| crystal | case | functional | remark | result |
|---|---|---|---|---|
| amorphous In-Zn oxide (In:Zn = 1:3) | O atom (bonded to 1 In and 3 Zn; 3.00 Å from the defect) at interstitial H (charge -1; as H on metal; nearest metals Zn at 1.6 Å, Zn at 1.7 Å, Zn at 2.8 Å, Zn at 3.1 Å and Zn at 3.2 Å) | DFT (r2SCAN) | such values missed their lab check; a learned potential made the glass; usually not the lowest form at this charge; includes a lasting rearrangement of the glass | C_Q (e²qQ/h) of ¹⁷O 1.21 MHz; η$_Q$ 0.51 |
| non-crystalline In–Ga–Zn oxide with [In]:[Ga]:[Zn] = 4:1:1 | O atom (bonded to 3 In; 3.61 Å from the defect) at an O vacancy (charge 0; the missing O was bonded to 3 In; nearest metals In at 1.5 Å, In at 2.3 Å, In at 2.8 Å, In at 3.8 Å and In at 3.9 Å) | LAK on r2SCAN geometries | such values missed their lab check; a learned potential made the glass; includes a lasting rearrangement of the glass | C_Q (e²qQ/h) of ¹⁷O 4.89 MHz |